[r2SCAN, initial state alone] Ba6Bi3O2 in I4/mmm, element: Ba: average barium 3d5/2 XPS binding energy (initial-state estimate) = 778.59 eV, site-to-site spread (max − min) of Ba 3d5/2 binding energies in the initial-state approximation = 0.12 eV